| crystal | case | method | remark | total cross section for ionization by electron impact at 12 eV [Å²] | total cross section for ionization by electron impact at 15 eV [Å²] | total cross section for ionization by electron impact at 20 eV [Å²] | total cross section for ionization by electron impact at 30 eV [Å²] | total cross section for ionization by electron impact at 50 eV [Å²] | total cross section for ionization by electron impact at 70 eV [Å²] |
|---|---|---|---|---|---|---|---|---|---|
| gaseous [AlBr3]2 | name: aluminium tribromide dimer | binary-encounter-Bethe (BEB) theory on Hartree-Fock orbitals with an ωB97M-V threshold | not checked against measurements | 0.619 | 4.45 | 11.7 | 20.3 | 26.3 | 26.7 |
| gaseous GeCl3Br | name: bromotrichlorogermane | binary-encounter-Bethe (BEB) theory on Hartree-Fock orbitals with an ωB97M-V threshold | not checked against measurements | 0.172 | 1.69 | 5.54 | 10.6 | 14.6 | 15.2 |
| gaseous SeH(CF3) | name: hydrido(trifluoromethyl)selenium | binary-encounter-Bethe (BEB) theory on Hartree-Fock orbitals with an ωB97M-V threshold | not checked against measurements | 0.316 | 0.894 | 2.08 | 4.44 | 6.86 | 7.71 |
| gaseous PO2 | name: phosphorus dioxide | binary-encounter-Bethe (BEB) theory on Hartree-Fock orbitals with an ωB97M-V threshold | not checked against measurements | 0.0121 | 0.172 | 1.01 | 2.66 | 4.27 | 4.84 |
| gaseous Ca(O2CH)2 | name: bis(formato)calcium | binary-encounter-Bethe (BEB) theory on Hartree-Fock orbitals with an ωB97M-V threshold | not checked against measurements | 0.128 | 0.935 | 2.81 | 6.31 | 9.72 | 10.9 |
| gaseous C4H2 | name: butadiyne | binary-encounter-Bethe (BEB) theory on Hartree-Fock orbitals with an ωB97M-V threshold | not checked against measurements | 0.531 | 1.52 | 3.15 | 5.52 | 7.51 | 7.90 |
| gaseous SrCl2 | name: strontium dichloride | binary-encounter-Bethe (BEB) theory on Hartree-Fock orbitals with an ωB97M-V threshold | not checked against measurements | 0.855 | 3.14 | 6.07 | 9.17 | 11.1 | 11.0 |
| gaseous GeF2Br2 | name: dibromodifluorogermane | binary-encounter-Bethe (BEB) theory on Hartree-Fock orbitals with an ωB97M-V threshold | not checked against measurements | 0.0512 | 1.11 | 3.45 | 7.07 | 10.2 | 11.0 |
| gaseous CCl3O | name: trichloromethoxy radical | binary-encounter-Bethe (BEB) theory on Hartree-Fock orbitals with an ωB97M-V threshold | not checked against measurements | 0.0564 | 0.916 | 3.33 | 7.06 | 10.4 | 11.3 |
| gaseous BF2I | name: difluoroiodoborane | binary-encounter-Bethe (BEB) theory on Hartree-Fock orbitals with an ωB97M-V threshold | not checked against measurements | 0.458 | 1.51 | 3.02 | 5.37 | 7.31 | 7.75 |
| gaseous WO2(OiPr)2 | name: diisopropoxodioxotungsten | binary-encounter-Bethe (BEB) theory on Hartree-Fock orbitals with an ωB97M-V threshold | not checked against measurements; Hartree-Fock's electronic state may differ from DFT's | 0.280 | 1.43 | 6.09 | 14.0 | 21.4 | 23.7 |
| gaseous Ta(iPr)F4 | name: tetrafluoro(isopropyl)tantalum | binary-encounter-Bethe (BEB) theory on Hartree-Fock orbitals with an ωB97M-V threshold | not checked against measurements; Hartree-Fock's electronic state may differ from DFT's | 0.168 | 0.618 | 2.60 | 7.25 | 11.9 | 13.7 |
| gaseous ZnCl2(NHMe2) | name: dichloro(dimethylamine)zinc | binary-encounter-Bethe (BEB) theory on Hartree-Fock orbitals with an ωB97M-V threshold | not checked against measurements | 0.663 | 2.57 | 6.11 | 11.3 | 15.8 | 16.8 |
| gaseous c-C2H4O | name: ethylene oxide | binary-encounter-Bethe (BEB) theory on Hartree-Fock orbitals with an ωB97M-V threshold | not checked against measurements | 0.237 | 0.768 | 1.98 | 4.06 | 5.99 | 6.54 |
| gaseous CH3CCl3 | name: 1,1,1-trichloroethane | binary-encounter-Bethe (BEB) theory on Hartree-Fock orbitals with an ωB97M-V threshold | not checked against measurements | 0.0970 | 1.32 | 4.32 | 8.80 | 12.6 | 13.4 |
| gaseous SiClBr3 | name: tribromochlorosilane | binary-encounter-Bethe (BEB) theory on Hartree-Fock orbitals with an ωB97M-V threshold | not checked against measurements | 0.222 | 2.33 | 6.66 | 12.1 | 16.0 | 16.5 |
| gaseous PtO(OH) | name: hydroxooxoplatinum | binary-encounter-Bethe (BEB) theory on Hartree-Fock orbitals with an ωB97M-V threshold | not checked against measurements; its ionization threshold is unsure; Hartree-Fock's electronic state may differ from DFT's | 0.104 | 0.730 | 2.29 | 4.83 | 7.16 | 7.92 |
| gaseous MoCl5(NCO) | name: pentachloro(isocyanato)molybdenum | binary-encounter-Bethe (BEB) theory on Hartree-Fock orbitals with an ωB97M-V threshold | not checked against measurements; Hartree-Fock's electronic state may differ from DFT's | 0.266 | 2.14 | 7.03 | 14.3 | 20.6 | 22.2 |
| gaseous InF2(NH2) | name: amidodifluoroindium | binary-encounter-Bethe (BEB) theory on Hartree-Fock orbitals with an ωB97M-V threshold | not checked against measurements | 0.115 | 0.414 | 1.58 | 3.79 | 6.34 | 7.36 |
| gaseous FeBr2 | name: iron dibromide | binary-encounter-Bethe (BEB) theory on Hartree-Fock orbitals with an ωB97M-V threshold | not checked against measurements; Hartree-Fock's electronic state may differ from DFT's | 0.449 | 2.43 | 5.27 | 8.55 | 10.8 | 11.0 |
| gaseous SnMeBr3 | name: tribromo(methyl)tin | binary-encounter-Bethe (BEB) theory on Hartree-Fock orbitals with an ωB97M-V threshold | not checked against measurements | 0.567 | 3.33 | 7.96 | 13.6 | 17.5 | 17.8 |
| gaseous borazine | - | binary-encounter-Bethe (BEB) theory on Hartree-Fock orbitals with an ωB97M-V threshold | not checked against measurements | 0.361 | 1.38 | 3.82 | 7.79 | 11.2 | 12.0 |
| gaseous GeCl2(OH)2 | name: dichlorodihydroxygermane | binary-encounter-Bethe (BEB) theory on Hartree-Fock orbitals with an ωB97M-V threshold | not checked against measurements | 0.00751 | 0.738 | 3.18 | 7.00 | 10.5 | 11.4 |
| gaseous SnMe3(CF3) | name: trimethyl(trifluoromethyl)tin | binary-encounter-Bethe (BEB) theory on Hartree-Fock orbitals with an ωB97M-V threshold | not checked against measurements | 0.490 | 1.51 | 4.58 | 9.86 | 14.7 | 16.0 |